First-principles data

crystal  symmetry  case  functional  remark  result
gaseous TMDSO  -  name: 1,1,3,3-tetramethyldisiloxane  B2GP-PLYP-D3(BJ)//ωB97X-D3(BJ)  -  IE_v 10.12 eV; adiabatic IE 9.35 eV
Cu in place of one Rh atom in the top plane of the Rh(110) surface  -  -  rev-vdW-DF2  -  height h of Cu above the top atoms of the bare surface 0.00 Å; deviation of the copper atom from the regular lattice position 0.00 Å; shortest Cu–Rh distance 2.61 Å; Bader charge on Cu 0.15 e; maximal displacement magnitude among host atoms 0.02 Å
cubic Al  Fm-3m  (111) cleavage with H occupying interstitial sites on the fracture plane, 3.63 H per nm² or 1 per 4 primitive cells of the plane, neutral cell, cut between atomic planes 2.30 Å apart  DFT (r2SCAN)  not checked against measurements  relaxed work of separation W_sep (both surfaces combined) 1.522 J m-2
monoclinic HfO2  P21/c  interstitial H next to interstitial N, in its lowest form at each charge  DD-r²SCAN  the pair may not be bound; not checked against measurements  E(2+/3+) - E_VBM 2.32 eV; linear pressure coefficient of ε(+3/+2) − E_VBM -12 meV/GPa; rate of change with pressure of EC − ET for the (+3/+2) level 20 meV/GPa
gas-phase dissociation InMe3(OH2) → InMe2(OH2) + CH3  -  -  CCSD(T)//ωB97X-D3(BJ)  not checked against measurements  bond dissociation energy D_0 2.82 eV
a-In–Ga–Zn–O with cation ratio In:Ga:Zn = 5:1:6  -  O atom (bonded to 2 In and 1 Zn; 2.95 Å from the defect) at interstitial H (charge -1; as H on metal; nearest metals In at 1.9 Å, In at 2.0 Å, In at 2.2 Å, Zn at 2.9 Å and In at 3.5 Å)  DFT (r2SCAN)  such values missed their lab check; a learned potential made the glass; usually not the lowest form at this charge; includes a lasting rearrangement of the glass  C_Q(¹⁷O) 4.87 MHz; asymmetry parameter η of the electric field gradient tensor 0.80
cubic Nb  Im-3m  unsupported 0.66-nm-thick nanosheet with (100) faces, made, 4 atomic layers  RPBE on rescaled r²SCAN geometries  functionals differ widely on its moments  electronic density of states at the Fermi energy, N(EF) 1.57 states/(eV atom)
gaseous disilazane  -  -  PBE0-D3(BJ)//ωB97X-D3(BJ)  -  IE_v 9.50 eV; adiabatic IE 9.09 eV
the aqueous cleavage of the Si-C bond of Si(OH)3-CH2SiH3 (a cluster model of SiC or SiCO) by HF  -  no further explicit waters, etchant at 1 mol/L, associative path  LC-ωPBE-D3(BJ)/SMD//B3LYP-D4  this method missed its lab check  Gibbs free energy of association of the separated reactants into the reactant complex at 25 °C 4.3 kJ mol⁻¹; Gibbs energy of activation for TS1 measured from the separated reactants (Si-F formation and H transfer, 25 °C) 99.3 kJ mol⁻¹; ΔG(separated reactants → intermediate adduct) at 25 °C 54.5 kJ mol⁻¹; Gibbs energy at 25 °C of the second transition state, where the Si–C bond is cleaved and hydrogen is transferred, referenced to infinitely separated reactants 157.7 kJ mol⁻¹; relative Gibbs energy of the post-reaction complex (25 °C, separated reactants as zero) -95.3 kJ mol⁻¹
Si(100)-(2×1):H surface (initially one H per dimer atom) with HCl added at a coverage of 2.5 nm⁻²  -  recoil ejection of SiHCl2 from the surface, kick along the outward normal to the group SiHCl2 as a whole, which has 1 Si-Si bond to the surface and whose Si lies 1.08 Å below the highest atom, 1.18 nm² cell at 0 K  DFT (r2SCAN)  Bader's method divides the host's own bonds unreliably  pre-recoil Bader charge QB of the Si that receives the kick 1.83 e; mean partial charge from Bader analysis on the silicon attached to it before momentum transfer 0.13 e
Si-terminated C49-TiSi2(021) slab (cell edges a < c < b) with adsorbed C2H5  -  -  rev-vdW-DF2  -  nearest-neighbour C_ads–Si_surf distance 1.92 Å; nearest-neighbour H_ads–Ti_surf distance 2.13 Å; longest C-H bond length in the adsorbate 1.13 Å; intramolecular C–C bond length of the adsorbed species 1.53 Å
gaseous tetraisopropoxozirconium (Zr(OiPr)4)  -  O atom (bonded to C and Zr; one of 4 alike), isolated molecule  PBEsol ΔSCF on r²SCAN+rVV10 geometries  its lab check passed, but lacked some of these elements  EB(O 1s) (E_vac = 0, calibrated to one experimental line) 536.41 eV; O 1s binding energy shift relative to O bonded to 2 H in gas-phase H2O -3.49 eV
one Na atom on free-standing monolayer h-BN with a single B vacancy  -  at the transition state for passing through  r²SCAN+rVV10  -  normal distance to the central plane of the 2D layer 0.06 Å; Bader charge of Na 0.83 e; Hirshfeld magnetic moment of Na 0.07 μB; total magnetisation 2 μB; shortest Na–N interatomic distance 1.99 Å; shortest Na–B interatomic distance 2.50 Å
zinc-blende GaP  -  Sb_P, neutral, 1e20 defects/cm³  r²SCAN + T-matrix and Boltzmann transport  this method missed its lab check  LTC at 300 K with the defect modelled solely by its mass difference ΔM 45.4 W/(m·K); κ_lat at 300 K with the defect modeled as a pure force-constant perturbation 84.7 W/(m·K)
Mo((CH3)3CN)2(N(CH3)2)2 adsorbed on Mo(111)  -  -  rev-vdW-DF2  some starts fell apart, so it may be short-lived  longest C-N bond length in the adsorbate 1.51 Å
β-Si3N4(0001) functionalized with NH2 at 6.0/nm² and NH at 6.0/nm²  -  band of the bend of NH bonded to two Si (one mode per cell) at the reacting site after the step N-MoF5* + NH3 → N-MoF4(NH2)* + HF (earlier: MoF6 binds at N-H and loses F as HF; one surface proton had also moved), 1.5 nm² cell  r²SCAN+rVV10  such values missed their lab check in r2SCAN+rVV10; the product may have lower forms  harmonic wavenumber 1185 cm⁻¹; harmonic wavenumber after deuteration (H → D) 1015 cm⁻¹
Si22C22O33H66 supercell representing low-k OSG (SiCOH) with one terminal methyl per Si  -  one CH4 molecule, at one cell's lowest site, centred 2.48 Å from the nearest atom of the undisturbed glass, closest contact H to H 2.23 Å, at rest  r²SCAN+rVV10  the glass is a bond-switching model  13th highest harmonic frequency of the guest (host atoms fixed) 130 cm⁻¹; 14th highest harmonic frequency of the guest (host atoms fixed) 120 cm⁻¹
wurtzite-structure Al0.75Sc0.25N with 8.33% of its cation sites occupied by Y  -  stress-free, one quasi-random Al32Sc12Y4N48 cell, lowest unconstrained path found for polarization reversal in 48 formula units  HSE06 on r²SCAN+rVV10 geometries  -  calculated Eg (at the transition state) 3.91 eV
indium gallium oxide (amorphous, 1 In per 2 Ga)  -  O atom (bonded to 1 In and 2 Ga at 1.83 to 2.28 Å), defect-free, quenched sample 2  DFT (r2SCAN)  such values missed their lab check; a learned potential made the glass  C_Q(¹⁷O) -5.28 MHz; asymmetry parameter η of the electric field gradient tensor 0.82
first transition state in the aqueous cleavage of the Si-O bond of Si(OSiH3)2(NH2)-OSiH3 (a cluster model of silicon oxynitride) by water  -  3 further explicit waters, in pure water, associative path; at this point: Si-O forms and 3 H transfers  B3LYP-D4/C-PCM  -  length of the Si–O bond to the leaving group 1.760 Å; imaginary frequency (absolute value) 676 cm⁻¹; Si···O distance for the bond being formed 1.820 Å; angle of the bond being formed to the leaving-group bond 177 deg
rhombohedral CsGa7  R-3m  r2SCAN structure  LAK + Boltzmann transport with a constant relaxation time  the same calculation in r2SCAN missed its lab check on Hall coefficients for a constant mean free path; a component's sign depends on the scattering that is assumed; so anisotropic that a polycrystal's value can lie far from the mean  ordinary RH (B ∥ a, B → 0, 295 K) -47.5 ×10⁻¹⁰ m³/C; ordinary part of the weak-field Hall coefficient at 295 K for H//c (RH < 0 if electron-like) 32.0 ×10⁻¹⁰ m³/C; ordinary RH at 295 K (low-field limit, directional average, negative if electron-like) -21.0 ×10⁻¹⁰ m³/C
CH3C(a) → CH2C(a) + H(a) on NiSi(111)-Ni/Si  -  -  r²SCAN+rVV10//rev-vdW-DF2  not checked against measurements  reaction energy for separately adsorbed reactants and products -0.45 eV
a-In–Ga–Zn–O with cation ratio In:Ga:Zn = 4:2:3  -  O atom (bonded to 3 In and 1 Zn; 3.62 Å from the defect) at an O vacancy (charge +2; the missing O was bonded to 3 In and 1 Ga; nearest metals In at 2.0 Å, In at 2.4 Å, In at 2.7 Å, Ga at 2.9 Å and In at 3.2 Å)  DFT (r2SCAN)  such values missed their lab check; a learned potential made the glass  C_Q(¹⁷O) -1.86 MHz; asymmetry parameter η of the electric field gradient tensor 0.69
α-cristobalite SiO2(101) with 4.9 single silanols per nm²  -  reaction O-ZrCl3* + H2O → O-ZrCl2(OH)* + HCl (co-reactant's ligand exchange; following O-H* + ZrCl4 → O-ZrCl3* + HCl; the grafted Zr is bonded to one O and one OH of the surface), 1.63 nm² cell  RPBE//r²SCAN+rVV10  not checked against measurements  E_ads of the unreacted molecule (negative = bound) -0.49 eV; E_rxn (separated products vs. separated reactants) 0.18 eV; pre-desorption reaction energy, from separated reactants to adsorbed products 0.36 eV; E_des (product) -0.18 eV
CuAl  C2/m  Ti on Al's site, the 4i Al site whose nearest neighbor is Cu at 2.50 Å, cell with β = 125°  r²SCAN + defect scattering theory  not checked against measurements  direction-averaged residual resistivity per atomic percent in the dilute limit 18.2 μΩ cm per at.%; Δρ0,a/c in the dilute limit 17.9 μΩ cm per at.%; Δρ0,b/c in the dilute limit 16.7 μΩ cm per at.%; Δρ0,c per at.% in the dilute limit 16.7 μΩ cm per at.%
C2H5* fragmentation step giving CH3* + CH2* on a RhAl(110) slab with an Al/Rh mixed termination  -  -  harmonic transition-state theory on rev-vdW-DF2  this method missed its lab check on barriers  log10 of the forward rate coefficient in s⁻¹ at 200 °C -1.1; log10 of the forward rate coefficient in s⁻¹ at 300 °C 1.2; log10 of the forward rate coefficient in s⁻¹ at 400 °C 2.9; log10 of the backward rate constant in site⁻¹ s⁻¹ at 300 °C and unit coverages 5.5
a-SiCN:H (39 at.% H, Si36N22C28H54)  -  reaction Si-C + HBr → Si-Br + H-C of one molecule with one Si-C bond, at one 1.91 Å bond picked as typical, with the attacked Si bonded to 1 N and 3 C, and the leaving C to 4 Si at angles of 99°, 102° and 108° to the bond, in the product  r²SCAN+rVV10  the glass is a bond-switching model; the molecule splits at another bond first  QTAIM charge of the attacked Si center 2.75 e; q_Bader(leaving C) -2.09 e; Bader charge on the Br atom of the molecule -0.68 e; Bader charge on the transferred H atom 0.00 e
zinc-blende CdS  -  Fe_Cd  r²SCAN with HSE06 band edges  less sure for a partly filled d or f shell; this method missed its lab check  E(0/+) - E_VBM 1.19 eV; E_CBM - E(0/+) 0.92 eV
low-density amorphous InGaZnO4 (5.53 g/cm³)  -  Ga atom (neighbours O at 1.77, 1.77 and 1.80 Å; nearest metal In at 3.17 Å; 2.23 Å from the defect) at an O vacancy (charge +2; the missing O was bonded to 2 In, 1 Ga and 1 Zn; nearest metals Ga at 2.2 Å, In at 2.3 Å, In at 2.6 Å, Zn at 3.7 Å and Zn at 3.7 Å)  LAK on r²SCAN geometries  such values missed their lab check; a learned potential made the glass; includes a lasting rearrangement of the glass  C_Q (e²qQ/h) of ⁷¹Ga 64.5 MHz; asymmetry parameter η of the electric field gradient tensor 0.10
cubic RuAl  Pm-3m  in shear on (112) along [11-1], other stresses relaxed  DFT (r2SCAN)  run without spin, though a magnetic state lies lower at the highest stress; past the first instability in r2SCAN  ε⊥ (normal to the slip plane) at shear strain γ = 21% 3.0 %; ε⊥ (normal to the slip plane) at shear strain γ = 24.5% 4.6 %; ε⊥ (normal to the slip plane) at shear strain γ = 26.5% 5.6 %; ε⊥ (normal to the slip plane) at shear strain γ = 28% 6.5 %; ε⊥ (normal to the slip plane) at shear strain γ = 31.5% 8.5 %
polar o-HfO2 with 3.12% of the cations replaced by Mg and 1.56% of the O sites left vacant as compensation  -  (111) film at -2% biaxial strain, one quasi-random Hf31MgO63 cell  r²SCAN+rVV10  -  calculated density 10.519 g/cm³; effective polar phonon frequency 322 cm⁻¹
wurtzite ZnO with Li on 4.17% of the cation sites and Y on 4.17% of the cation sites  -  stress-free, one quasi-random Zn44Li2Y2O48 cell  hybrid DFT (HSE06)  not checked against measurements  kt2 (electromechanical coupling) 10.6 %